Calculations on mullite-type Bi₂Ga₂Al₂O₉ with r2SCAN+U yield a lattice thermal conductivity along a at 300 K by the Boltzmann equation in r2SCAN+U of 5.45 W/(m K), a lattice thermal conductivity along b at 300 K by the Boltzmann equation in r2SCAN+U of 6.31 W/(m K), a lattice thermal conductivity along c at 300 K by the Boltzmann equation in r2SCAN+U of 7.78 W/(m K), a lattice thermal conductivity in its best direction at 300 K by the Boltzmann equation in r2SCAN+U of 7.78 W/(m K), a free path beyond which half of the heat is carried at 300 K by the Boltzmann equation in r2SCAN+U of 81.1 nm and a mean lattice thermal conductivity with one isotope of each element at 300 K by the Boltzmann equation in r2SCAN+U of 6.56 W/(m K).
With r2SCAN+U+rVV10, we obtain for calcium titanium oxide (Ca₂Ti₃O₈) (C2/m) a lattice thermal conductivity along a at 300 K by the Boltzmann equation in r2SCAN+U of 4.95 W/(m K), a lattice thermal conductivity along b at 300 K by the Boltzmann equation in r2SCAN+U of 5.21 W/(m K), a lattice thermal conductivity along c at 300 K by the Boltzmann equation in r2SCAN+U of 6.07 W/(m K), a share of the heat-carrying phonons' scattering that is by four-phonon collisions at 300 K by the Boltzmann equation in r2SCAN+U of 8.4 %, a free path beyond which half of the heat is carried at 300 K by the Boltzmann equation in r2SCAN+U of 32.8 nm and a mean lattice thermal conductivity with one isotope of each element at 300 K by the Boltzmann equation in r2SCAN+U of 5.36 W/(m K).